Co(111) (Fm-3m)/Cu(111) (Fm-3m) junction
functional: r2SCAN+rVV10
work per unit area to separate the interface into two free surfaces: 4.17 J m-2
shortest interatomic distance across the interface: 2.52 Å
ΔΦ (film relative to the substrate): 0.169 eV

MgMn₂O₄ (I4₁/amd)
functional: revTPSS
largest atomic magnetic moment: 3.14 μB
volume magnetization μ0M: 0.00 T
min(E_non-FM) − EFM: -96 meV per magnetic atom
observed: MgMn2O4 (phase not stated): saturation moment per atom = 0.029 μB (4.2 K, approximate)

Fm-3m YSe(100) on Fm-3m Al(100)
functional: r2SCAN+rVV10
work per unit area to separate the interface into two free surfaces: 1.69 J m-2
shortest interatomic distance across the interface: 3.19 Å
ΔΦ (film relative to the substrate): -1.48 eV

2D heterostructure ZrS₃/phosphorene
functional: r2SCAN+rVV10
binding energy Eb: 17.1 meV/Å²
interlayer distance: 3.44 Å
interface dipole Δ: -0.0754 eV

Fd-3m LaNi2(111) on R-3m Pt3Te4(0001)
functional: r2SCAN+rVV10
work per unit area to separate the interface into two free surfaces: 1.85 J m-2
shortest interatomic distance across the interface: 2.49 Å
ΔΦ (film relative to the substrate): -1.74 eV

Fm-3m Ir(100) on P-4m2 AlInAs2(100) [zincblende (110)], fit 3
functional: r2SCAN+rVV10 with HSE06 band edges
remark: this method failed a lab check: a barrier's change between two metals on one substrate
Schottky barrier to the conduction band: 1.08 eV
Schottky barrier to the valence band: 0.313 eV

MoSe₂(0001) (P6₃/mmc)/TlBiS₂(01-12) (R-3m) heterointerface
functional: r2SCAN+rVV10 with HSE06 band edges
ΔEv (film relative to the substrate): -0.0637 eV
ΔEc (film relative to the substrate): 0.941 eV

Nb2Mo (I4/mmm), (102) surface
functional: DFT (r2SCAN)
γ_surf: 2.73 J m-2

Al(111) (Fm-3m)/La₂SiO₅(100) (P2₁/c)
functional: r2SCAN+rVV10 with HSE06 band edges
remark: this method failed a lab check: a barrier's change between two metals on one substrate
Schottky barrier to the conduction band: 2.01 eV
Schottky barrier to the valence band: 4.23 eV

hexagonal InGaO3 (P63/mmc)
functional: HSE06 with spin-orbit coupling where it matters, at 300 K
HSE06 electron DOS mass: 0.24 m_e

SrHfO₃(001) (Pnma)/BaMgF₄(010) (Cmc2₁) junction
functional: r2SCAN+rVV10
work per unit area to separate the interface into two free surfaces: 1.01 J m-2
shortest interatomic distance across the interface: 2.42 Å
interface dipole Δ: -0.212 eV

BiLa on amorphous Al2O3
functional: r2SCAN with HSE06 band edges
remark: a learned potential made the glass; doubtful
Schottky barrier to the valence band: 5.00 eV